- BaGaAl (P3m1), neutral Ba interstitial, 54-atom cell, from the pure elements: HSE06 (remark: doubtful: it includes the strain energy of another functional's geometry) defect formation enthalpy ΔHf 2.10 eV